DFT results

Q: What does PBEsol give for rhombohedral Sc₂BiLaO₆ (No. 146) (remark: without LO-TO splitting)?
A: The maximum zone-center phonon frequency (no LO-TO splitting) is 665 cm⁻¹.

Q: What does PBEsol give for monoclinic Ga₄Co₆VMn (No. 12)?
A: The calculated band gap is 0.00 eV.

Task: estimate the EAM (force field) result for hexagonal AlPt₃ (No. 187) (remark: doubtful: it relaxed to a cell whose proportions differ from the given one's by over 8%).
Answer: cell volume per atom 15.4 A^3/atom

Task: estimate the PBEsol result for cubic ordered Ta₀.₅Nb₀.₅Co₃ (No. 225) (under biaxial strain of +1% in the (110) plane).
Answer: near-Fermi-level density of states (DOS, window half-width ≈ 0.2 eV) 1.009 states/eV per atom, energy relative to the unstrained structure 3.898 meV per atom and mean in-plane stress σ_∥ (positive = tensile) 5.260 GPa

Task: estimate the PBEsol+D3(BJ) result for orthorhombic BrF₅ (No. 36) (under 4.5 GPa).
Answer: calculated band gap 2.11 eV

Task: estimate the TASK result for monoclinic ordered TiSi₀.₂₅Ge₀.₇₅ (No. 8) (at the lattice parameters of Sn₄SiGe₃).
Answer: magnetization M 0.48 μB per atom

Task: estimate the PBEsol result for monoclinic CdPbSrO₂ICl (No. 8) (at the lattice parameters of CaPbCdO₂ICl).
Answer: static relative permittivity 15.4

Q: What does r2SCAN give for PtCuAgSb (F-43m) (remark: without LO-TO splitting)?
A: The maximum zone-center phonon frequency (no LO-TO splitting) is 132 cm⁻¹.